{"compound": "clean NiSi(010) (Pnma setting, b the shortest axis)", "system": "surface Ni atom (bonded to 4 Si, and to C and Al of the adsorbate; 0.4 Å above the adsorbate-free surface's top heavy atom) beside intact adsorbed AlEt3, coverage 0.89 × 10¹⁴ cm⁻²", "method": "PBEsol ΔSCF on r²SCAN+rVV10 geometries", "remark": "its lab check passed, but had no case like this; the thin slab distorts; the surface is metastable, as it has a lower form; at best metastable, as a reacted form is lower", "core-level Ni 2p3/2 binding-energy shift (relative to the substrate's own line) [eV]": -0.50}